Simulation summary

* Sn2Zn3O7 (Cmc2_1): strained cells' stresses (r²SCAN) longitudinal elastic constant cl (input to AMSET) 290 GPa
* MnCa2SbO6 (C2/m): r²SCAN+U net magnetization 0.00 μB/atom
* AlMoSi (P3_212), (2-1-11) surface: r2SCAN surface energy 2.15 J m⁻²
* In3Y6O2 (I4/mmm): r2SCAN bulk modulus B 70 GPa
* YSbS3 (P2_1/m): Boltzmann equation in r²SCAN+D4 coherence fraction κC/(κP + κC) at 300 K from r2SCAN BTE calculations 6.81 %, orientation-averaged phonon thermal conductivity at 300 K from r²SCAN Boltzmann transport calculations 2.72 W m-1 K-1, r2SCAN+vdW average phonon linewidth-to-frequency ratio at 300 K 2.5 %
* cassiterite (SnO2): r²SCAN with the gap of HSE06, with independent particles highest principal refractive index n_max (λ → ∞) 1.98, effective single-oscillator energy 10.0 eV
* AuBaSi (P-6m2), (11-20) surface: r2SCAN work function φ 3.02 eV
* SnHgAg2Se2S2 (C2): r²SCAN+rVV10 crystal density 6.08 g/cm^3, energy relative to competing phases 26 meV/atom, atomization energy per atom 3.04 eV/atom